Calculated properties

* H⁺ fragment ion production via e⁻ + SnH(NH2) → Sn(NH2) + H⁺ + 2e⁻ in the gas phase: ωB97M-V//ωB97X-D3(BJ) (remark: not checked against measurements) thermochemical threshold energy at 0 K 16.15 eV
* a shorted capacitor of polar (Pca21) Hf0.5Zr0.5O2 (001) between Ti-ended TiN(111) electrodes, 8 cation planes thick, ordered alloy, at -1% biaxial strain, rock-salt TiN strained to fit the film, abrupt single-domain model, polarization counted from cubic fluorite, at the interface that the polarization points toward: r2SCAN+rVV10 (remark: not checked against measurements) distance from the film's outermost cations to the electrode's first plane 2.63 Å, buckling of the electrode's first plane 0.28 Å, Bader charge of the nearer half of the electrode 4.35 e/nm², mean Bader charge of the film's outermost O -1.33 e, greatest height of the film's O beyond its outermost cations 1.50 Å
* In-Ga-Zn oxide (amorphous, 2:1:1 metal atomic ratio), Ga atom (neighbours O at 1.83, 1.84 and 1.90 Å; H at 1.64 Å; nearest metal Zn at 2.84 Å; 1.64 Å from the defect) at an O vacancy holding two H (charge +2; as one H on metal and a hydroxyl; the missing O was bonded to 2 Ga and 1 Zn; nearest metals Ga at 1.8 Å, Ga at 1.9 Å, Zn at 2.1 Å, Ga at 2.5 Å and Ga at 3.7 Å): r²SCAN (remark: such values missed their lab check; a learned potential made the glass) quadrupole coupling C_Q of ⁷¹Ga 19.1 MHz, field-gradient asymmetry η 0.62
* slab model of the monoclinic HfO2 (111) surface (P21/c, free-standing, 5 cation layers), each surface carrying 5 added H2O per 49 Å²: PBEsol on r2SCAN+rVV10 geometries (remark: not checked against measurements) energy relative to the bulk monoclinic (P21/c) phase and free H2O at 0 K -163.2 meV per cation
* zincblende InP [#216], Pd interstitial (Pd_i): DD-RSH-CAM (remark: a lower state may be missing; this method missed its lab check on levels) zero phonon line (electron capture at charge +1) 1.27 eV, relaxation energy (electron capture at charge +1) 0.17 eV, mean phonon energy (electron capture at charge +1) 26 meV, lower bound on the Huang Rhys factor (electron capture at charge +1) 6.5, classical barrier to nonradiative capture (electron capture at charge +1) 1.75 eV, emission peak if radiative (electron capture at charge +1) 1.10 eV
* (0001) surface of fluorinated α-Al2O3, 15.3 F atoms/nm², reaction Al(NMe2)* + F* + HNMe2(g) → Al(NMe2)2* + HF(g) at a top Al atom (originally bonded to 3 O and 3 F), surface unit cell of 1.37 nm²: ωB97M-V//r2SCAN+rVV10 (remark: not checked against measurements; a state may be metastable) reaction energy of the ligand's uptake 2.55 eV
* Si(100)-(2×1), with one OH and one H on each dimer, and every OH on the same side of the row, B atom (bonded to 3 H, and to O of the surface) of intact adsorbed BH3, coverage 0.85 per nm²: HSE06 ΔSCF on r2SCAN+rVV10 geometries (remark: not checked against measurements) core-level B 1s binding-energy shift (relative to B bonded to 3 H in gaseous BH3) -4.36 eV
* amorphous SiO2 with 4.1 Si-CH3 per nm², etch step (*O)2Si(CH3)2 + HF(g) + H2O(g) → (*O)2SiF(CH3) + CH4(g) + H2O(g) (HF replacing CH3, with H2O as the proton's relay), at the Si that starts bonded to O at 1.64, O at 1.65, C at 1.84 and C at 1.85 Å, whose 1.85 Å bond breaks, 1.45 nm² cell: HSE06-D3(BJ)//r2SCAN+rVV10 (remark: one patch of a glass that a learned potential made; one site of one small amorphous model) calculated gap of the thin slab with its surface states (before the step) 6.96 eV, highest occupied level of the slab (before the step, relative to vacuum) -7.94 eV, lowest unoccupied level of the slab (before the step, relative to vacuum) -0.98 eV, calculated gap of the thin slab with its surface states (at the transition state) 6.94 eV